Calculated properties

monoclinic ULa2LiS6 (space group #14) | DFT-HSE06 | calculated minimum direct energy gap 2.79 eV
Ti$_3$AuO (space group Cmcm) | DFT-r2SCAN | interband imaginary permittivity ε″ at 3 eV 13 | interband imaginary permittivity ε″ at 5 eV 5.6
WNi$_{12}$Sn$_3$ (space group P4/mmm) | DFT-r2SCAN | atomic volume 12.3 Å³/atom
Nb$_5$Ru$_6$Zn (space group Cmmm) | DFT-r2SCAN | Re(ε) at 633 nm 14 | absorptive part ε$_2$ of the complex permittivity for 633 nm light 31
CsKTl$_2$Te$_2$ (space group P$\bar{3}$m1) | DFT-HSE06 | calculated energy band gap 1.75 eV
Y$_4$Rh$_7$Ge$_6$ (space group Im$\bar{3}$m) | DFT-r2SCAN | formation enthalpy -1.00 eV/atom
Ga$_2$Hf$_5$N$_3$ (space group R$\bar{3}$m) | DFT-r2SCAN | N 2p PDOS per atom integrated over occupied states 4.1 | nitrogen 2p band centre (filled states only, Fermi level at zero) -5.78 eV
La$_2$ScAl (space group P4mm) | DFT-r2SCAN | plasma energy 3.02 eV | Fermi-surface rms average of v$_F$ 3.46 ×10⁵ m/s | resistivity–mean free path product (ρλ) 21.8 ×10⁻¹⁶ Ω m² | smallest principal plasma frequency 1.28 eV | maximum plasma frequency 3.59 eV | electrical resistivity times electron mean free path (ρ·λ) for transport along the best axis 15.9 ×10⁻¹⁶ Ω m²
Sr$_2$PtGe (space group P2$_1$/m) | DFT-r2SCAN | 400–700 nm absorption cross section per volume of a sphere in water in the small-particle limit 20 μm²/μm³ | 700–1350 nm absorption cross section per volume of a sphere in water in the small-particle limit 5.8 μm²/μm³
ErWB$_4$ (space group Pbam) | DFT-r2SCAN | principal EFG component V$_{zz}$ at the W site -9.86 ×10²¹ V/m² | asymmetry parameter η of the W EFG tensor 0.02
Nb$_4$Ga$_2$CN (space group P$\bar{3}$m1) | DFT-r2SCAN | C 2p PDOS per atom integrated over occupied states 3.1 | carbon 2p band centre (filled states only, Fermi level at zero) -4.83 eV | N 2p PDOS per atom integrated over occupied states 4.0 | nitrogen 2p band centre (filled states only, Fermi level at zero) -5.99 eV
PbMgHg$_2$F$_8$ (space group P2/m) | DFT-r2SCAN | hole effective mass along a 1.2 m_e | hole effective mass along [010] 4.0 m_e
In$_2$SeS$_2$ (space group I4$_1$md) | r2SCAN+rVV10 | m$_h$ (∥ ab) 3.5 m_e | m$_h$* (∥ c) 4.5 m_e
Cu$_5$S$_4$ (space group I$\bar{4}$2m) | DFT-r2SCAN | Cu 3d PDOS per atom integrated over occupied states 9.6 | copper 3d band centre (filled states only, Fermi level at zero) -2.63 eV | S 3p PDOS per atom integrated over occupied states 4.9 | sulfur 3p band centre (filled states only, Fermi level at zero) -3.95 eV
YMg6Zr (space group P-6m2) | DFT-r2SCAN | formation enthalpy -0.01 eV/atom
Ba2CdB6O12 (space group R-3) | DFT-r2SCAN | Ba 5p PDOS per atom integrated over occupied states 5.9 | barium 5p band centre (filled states only, valence band top at zero) -10.20 eV | Cd 4d PDOS per atom integrated over occupied states 10 | cadmium 4d band centre (filled states only, valence band top at zero) -5.59 eV | B 2p PDOS per atom integrated over occupied states 1.1 | boron 2p band centre (filled states only, valence band top at zero) -5.00 eV
NaNiFeF$_6$ (space group P$\bar{3}$1c) | r2SCAN+U | Ni 3d PDOS per atom integrated over occupied states 8.1 | nickel 3d band centre (filled states only, valence band top at zero) -1.31 eV | Fe 3d PDOS per atom integrated over occupied states 5.5 | iron 3d band centre (filled states only, valence band top at zero) -5.45 eV | F 2p PDOS per atom integrated over occupied states 5.7 | fluorine 2p band centre (filled states only, valence band top at zero) -2.63 eV
La$_4$AsS$_2$ (space group Cmcm) | r2SCAN+rVV10 | avg. Bader vol. (La) 26.3 Å^3 | avg. Bader vol. (As) 36.0 Å^3 | avg. Bader vol. (S) 27.5 Å^3
ZrTaIr$_2$ (space group Amm2) | DFT-r2SCAN | L* value 77 | color coordinate a* -2 | yellowness (b*) 0.00 | chroma C* 2
Rh3Bi (space group Pm-3m) | DFT-r2SCAN | D(E$_F$) 0.41 per eV per atom
HgH$_4$Se (space group P$\bar{1}$) | r2SCAN+rVV10 | atomic volume 15.1 Å³/atom
Cs$_2$CdFe(CN)$_6$ (space group Fm$\bar{3}$m) | r2SCAN shifted to the HSE06 gap | direct absorption onset at α = 10 μm⁻¹ 6.33 eV | linear absorption coefficient (direct transitions, 589 nm) 0.00 per μm | η$_{max}$ of an ideal 0.5 μm thick solar cell (direct transitions only) 0.0 %
Mg2AgZn3 (space group Fmmm) | DFT-r2SCAN | reflectivity (450 nm) 80 % | reflectivity (550 nm) 75 % | reflectivity (633 nm) 69 % | reflectivity (650 nm) 68 %
Hg3Tl6Se2S (space group C2/m) | r2SCAN+rVV10 | principal EFG component V$_{zz}$ at the Se site -12.6 ×10²¹ V/m² | asymmetry parameter η of the Se EFG tensor 0.07 | principal EFG component V$_{zz}$ at the S site -5.72 ×10²¹ V/m² | asymmetry parameter η of the S EFG tensor 0.11 | S quadrupolar coupling magnitude 9.60 MHz | maximum sulfur nuclear quadrupole resonance (NQR) frequency 4.81 MHz
Y3Ag3Ge2Si (space group P-62m) | DFT-r2SCAN | interband imaginary permittivity ε″ at 0.5 eV 14 | interband imaginary permittivity ε″ at 0.75 eV 13 | interband imaginary permittivity ε″ at 1 eV 21 | interband imaginary permittivity ε″ at 1.25 eV 24 | interband imaginary permittivity ε″ at 1.5 eV 21 | interband imaginary permittivity ε″ at 2 eV 18
Cu$_2$SnTe$_3$ (space group Imm2), Sn-119 Moessbauer spectrometry | r2SCAN+rVV10 | Sn Mössbauer isomer shift with respect to CaSnO$_3$ or SnO$_2$ 2.20 mm/s | ΔE$_Q$(Sn) 0.71 mm/s | principal EFG component V$_{zz}$ at the Sn site -7.81 ×10²¹ V/m² | asymmetry parameter η of the Sn EFG tensor 0.75
Sc$_2$Zn$_2$Ga (space group P4/mbm) | DFT-r2SCAN | wavelength of the dip in reflectivity 600 nm | R$_{min}$ at the reflectivity dip 49 %
MgV$_2$Co$_3$Sb$_3$ (space group Cc) | DFT-r2SCAN | V 3d PDOS per atom integrated over occupied states 3.9 | vanadium 3d band centre (filled states only, valence band top at zero) -1.64 eV | Co 3d PDOS per atom integrated over occupied states 8.1 | cobalt 3d band centre (filled states only, valence band top at zero) -1.64 eV | Sb 5s PDOS per atom integrated over occupied states 1.6 | antimony 5s band centre (filled states only, valence band top at zero) -10.08 eV
Ba3AgSbO6 (space group R-3c) | DFT-r2SCAN | shear modulus G 37.5 GPa | Young's modulus of elasticity 99.3 GPa | Poisson coefficient 0.33 | mass density 6.61 g/cm³ | bulk modulus −V(∂P/∂V) 94.7 GPa | Ranganathan–Ostoja-Starzewski anisotropy index 0.69
LaAg$_2$BiS$_4$ (space group P2/m) | DFT-r2SCAN | ∂E$_g$/∂p -54.0 meV/GPa | calculated dE_g/d ln V 3.28 eV | calculated logarithmic volume derivative of the minimum direct bandgap 0.74 eV | bulk modulus −V(∂P/∂V) 60.7 GPa
FeTh$_8$S$_{17}$ (space group C2/m) | DFT-r2SCAN | ⟨q$_{Bader}$⟩(Fe) 1.19 e | ⟨q$_{Bader}$⟩(Th) 2.39 e | ⟨q$_{Bader}$⟩(S) -1.20 e
La$_5$PtAg$_4$ (space group P4/mmm) | DFT-r2SCAN | La 5d PDOS per atom integrated over occupied states 2.2 | lanthanum 5d band centre (filled states only, Fermi level at zero) -1.95 eV | La 4f PDOS per atom integrated over occupied states 0.2 | lanthanum 4f band centre (filled states only, Fermi level at zero) -1.75 eV | Pt 5d PDOS per atom integrated over occupied states 8.9 | platinum 5d band centre (filled states only, Fermi level at zero) -3.32 eV